formula  space group  case  method  result  measured
ferroelectric LiTaO3  R3c  -  TPSS  computed E_g^dir 3.886 eV  smallest direct gap = 4.9 eV (298 K)
Al2GaNAs2  P3m1  -  PBEsol  mean atomic volume 18.8 A^3/atom  -
MoSe2  -  sheet  WC  directional harmonic mean hole mass ⟨1/m_h*⟩⁻¹ 0.608 m_e  -
Zr10Al3Sb3  P-62m  -  SevenNet-l3i5 (machine-learned potential)  mean atomic volume 21.9 A^3/atom  -